Calculated properties

crystal; symmetry; case; method; result
Cs2MnSnTe4(001); Fddd; top layer Cs, then 2 Te; r2SCAN+rVV10; moment within spheres of topmost atoms (Mn) 4.37 μB
C9H4FeN2O4(10-3); P21/c; top layer O (out of ON), then H, C (out of FeC2ON), half a plane of C4O2H2, FeCON (out of FeC2ON), C2OH, ON, C6H2, N (out of ON) and C2OH; r2SCAN+rVV10; moment within spheres of topmost atoms (Fe) 3.30 μB
CoSc2Si2(010); C2/m; top layer CoSc2Si2, then CoSc2Si2; DFT (r2SCAN); moment within spheres of topmost atoms (Co) 1.31 μB
BaBiFMn(103); P4/nmm; top layer Ba, then MnBiF; r2SCAN+rVV10; moment within spheres of topmost atoms (Mn) 4.30 μB
Cu3SnF8; C222; (110) surface, ending in half a plane of Cu over F; DFT (r2SCAN); moment within spheres of topmost atoms (Cu) 0.01 μB
CuSb2Ti5(101); I4/mcm; top layer Ti, then Sb; DFT (r2SCAN); moment within spheres of topmost atoms (Ti) 0.90 μB
inverse Heusler CoFe2Si(100); -; top layer half a plane of FeSi, then FeCo; DFT (r2SCAN); "moment within spheres of topmost atoms (Fe) 3.07 μB; moment within spheres of topmost atoms (Co) 1.46 μB"
Ba2O6ReYb(111); Fm-3m; top layer half a plane of Yb, then BaO3; DFT (r2SCAN); "moment within spheres of topmost atoms (Yb) 0.28 μB; moment within spheres of topmost atoms (Re) 0.41 μB"
Rh2Yb(111); Fd-3m; top layer half a plane of Rh, then Yb; DFT (r2SCAN); moment within spheres of topmost atoms (Yb) 0.31 μB
Ruddlesden-Popper distrontium iridium tetroxide(101); -; top layer O, then SrO and Ir; DFT (r2SCAN); moment within spheres of topmost atoms (Ir) 0.56 μB
F6RhZn(10-11); R-3; top layer half a plane of Zn, then F; DFT (r2SCAN); moment within spheres of topmost atoms (Rh) 0.53 μB
Rb2Cu(H2P2O7)2·2H2O(001); P-1; top layer O, then H; DFT (r2SCAN); moment within spheres of topmost atoms (Cu) 0.75 μB
F6NiPd(0001); R-3; top layer half a plane of Ni, then 3 F; r2SCAN+U; moment within spheres of topmost atoms (Ni) 1.73 μB
calcite-type vanadium borate(01-18); -; top layer O, then VBO; r2SCAN+U; moment within spheres of topmost atoms (V) 1.49 μB
FeGa2Sc6(10-10); P-62m; top layer Sc, then Ga; DFT (r2SCAN); moment within spheres of topmost atoms (Fe) 2.09 μB
CoFe2Ga(100); F-43m; top layer half a plane of FeGa, then FeCo; DFT (r2SCAN); "moment within spheres of topmost atoms (Fe) 3.04 μB; moment within spheres of topmost atoms (Co) 1.69 μB"